Formula & System & Theory & Remark & Log10 of the desorption rate constant in s⁻¹ (200 °C) & Log10 of the desorption rate constant in s⁻¹ (300 °C) & Log10 of the desorption rate constant in s⁻¹ (400 °C) \\
\hline
CH$_{3}$Br adsorbed on the Mo (110) facet & - & detailed balance with unit sticking on rev-vdW-DF2 & this method missed its lab check on binding energies & 5.8 & 7.4 & 8.5 \\
Al(acac)(CH$_{3}$)$_{2}$ adsorbate on the (211) facet of rhodium & acac: acetylacetonate & detailed balance with unit sticking on optB88-vdW//rev-vdW-DF2 & the same calculation in rev-vdW-DF2 missed its lab check on binding energies; some starts fell apart, so it may be short-lived & -3.8 & 0.2 & 3.0 \\
SiH$_{3}$N(CH$_{3}$)$_{2}$(ads) on NbSi$_{2}$(10-12) with Si termination & - & detailed balance with unit sticking on r2SCAN+rVV10//rev-vdW-DF2 & the same calculation in rev-vdW-DF2 missed its lab check on binding energies; some starts fell apart, so it may be short-lived & -0.1 & 3.2 & 5.5 \\
HCl adsorbate on the silicon-terminated (111) face of TiSi$_{2}$ in the C54 structure & - & detailed balance with unit sticking on r2SCAN+rVV10//rev-vdW-DF2 & the same calculation in rev-vdW-DF2 missed its lab check on binding energies & 11.9 & 12.1 & 12.3 \\
CH$_{3}$I(ads) on NiSi$_{2}$(111) with Si termination & - & detailed balance with unit sticking on rev-vdW-DF2 & this method missed its lab check on binding energies & 11.4 & 11.9 & 12.2 \\
atomic I adsorbed on Al-terminated θ-CuAl2(001) & - & detailed balance with unit sticking on rev-vdW-DF2 & this method missed its lab check on binding energies & -16.0 & -10.8 & -7.2 \\
CH$_{3}$NH$_{2}$ on the mixed aluminum/rhodium-terminated RhAl (110) surface & - & detailed balance with unit sticking on rev-vdW-DF2 & this method missed its lab check on binding energies & 6.0 & 7.8 & 9.0 \\
C$_{2}$H$_{2}$ adsorbed on the Si-terminated TiSi(210) surface (b < c < a) & - & detailed balance with unit sticking on optB88-vdW//rev-vdW-DF2 & the same calculation in rev-vdW-DF2 missed its lab check on binding energies & -8.4 & -4.0 & -0.8 \\
CoAl(110) slab with Al/Co termination carrying adsorbed Al(CH$_{3}$CH(CH$_{2}$)CH$_{3}$)Cl$_{2}$ & - & detailed balance with unit sticking on optB88-vdW//rev-vdW-DF2 & the same calculation in rev-vdW-DF2 missed its lab check on binding energies; some starts fell apart, so it may be short-lived & -3.7 & 0.0 & 2.6 \\
molecularly adsorbed H(acac) on Ru(10-15) & Hacac: acetylacetone (enol) & detailed balance with unit sticking on optB88-vdW//rev-vdW-DF2 & the same calculation in rev-vdW-DF2 missed its lab check on binding energies & -6.7 & -2.3 & 0.8 \\
SiH4 adsorbed on Mo/Si-terminated tetragonal MoSi2(110) & - & detailed balance with unit sticking on r2SCAN+rVV10//rev-vdW-DF2 & the same calculation in rev-vdW-DF2 missed its lab check on binding energies & 0.6 & 3.2 & 5.0 \\
CO adsorbed on Ni/Si-terminated NiSi(010) (axes b < a < c) & - & detailed balance with unit sticking on r2SCAN+rVV10//rev-vdW-DF2 & the same calculation in rev-vdW-DF2 missed its lab check on binding energies & 1.9 & 4.3 & 5.9 \\
CH3CCN(CH3)CH3(ads) on NiAl(110) with Al/Ni termination & - & detailed balance with unit sticking on r2SCAN+rVV10//rev-vdW-DF2 & the same calculation in rev-vdW-DF2 missed its lab check on binding energies & -6.7 & -2.1 & 1.1 \\
HCHO adsorbed on the Ni (111) facet & - & detailed balance with unit sticking on optB88-vdW//rev-vdW-DF2 & the same calculation in rev-vdW-DF2 missed its lab check on binding energies & 7.0 & 8.7 & 9.9 \\
PF$_{3}$(ads) on CoSi$_{2}$(111) with Si termination & - & detailed balance with unit sticking on optB88-vdW//rev-vdW-DF2 & the same calculation in rev-vdW-DF2 missed its lab check on binding energies & 5.4 & 7.4 & 8.7 \\
Zn(N(CH3)2)(C2H5) adsorbed on W(110) & - & detailed balance with unit sticking on r2SCAN+rVV10//rev-vdW-DF2 & the same calculation in rev-vdW-DF2 missed its lab check on binding energies; some starts fell apart, so it may be short-lived & -15.3 & -9.6 & -5.5 \\
CH$_{3}$C(CH$_{3}$)C(CH$_{3}$)CH$_{3}$(ads) on RuAl(100) with Al termination & - & detailed balance with unit sticking on optB88-vdW//rev-vdW-DF2 & the same calculation in rev-vdW-DF2 missed its lab check on binding energies & 10.8 & 12.3 & 13.2 \\
Mo((CH3)3CN)2(N(CH3)2)2 adsorbed on Mo/N-terminated β-Mo2N(001) & - & detailed balance with unit sticking on optB88-vdW//rev-vdW-DF2 & the same calculation in rev-vdW-DF2 missed its lab check on binding energies & -34.4 & -24.1 & -16.9 \\
Si$_{2}$Cl$_{6}$(ads) on TaSi$_{2}$(10-12) with Si termination & - & detailed balance with unit sticking on optB88-vdW//rev-vdW-DF2 & the same calculation in rev-vdW-DF2 missed its lab check on binding energies & 10.6 & 11.6 & 12.3 \\
HN(CH$_{3}$)$_{2}$ adsorbed on Ni-terminated δ-Ni$_{2}$Si(100) (axes b < a < c) & - & detailed balance with unit sticking on optB88-vdW//rev-vdW-DF2 & the same calculation in rev-vdW-DF2 missed its lab check on binding energies & 1.2 & 3.9 & 5.7 \\
CH$_{3}$Cl adsorbed on the Ir (111) facet & - & detailed balance with unit sticking on optB88-vdW//rev-vdW-DF2 & the same calculation in rev-vdW-DF2 missed its lab check on binding energies & 9.6 & 10.5 & 11.1 \\
SiCl$_{3}$I(ads) on Mo$_{3}$Si(110) with Si termination & - & detailed balance with unit sticking on optB88-vdW//rev-vdW-DF2 & the same calculation in rev-vdW-DF2 missed its lab check on binding energies; an adsorbed state has a lower form, perhaps behind a barrier & 8.9 & 10.2 & 11.0 \\
atomic Cl adsorbed on Cu(111) & - & detailed balance with unit sticking on rev-vdW-DF2 & this method missed its lab check on binding energies & -21.4 & -15.2 & -10.9 \\
AlH$_{2}$Cl on the mixed aluminum/iridium-terminated IrAl (110) surface & - & detailed balance with unit sticking on RPBE//rev-vdW-DF2 & the same calculation in rev-vdW-DF2 missed its lab check on binding energies; a bond is so stretched that an adsorbate may be little more than its pieces & -15.6 & -10.0 & -6.1 \\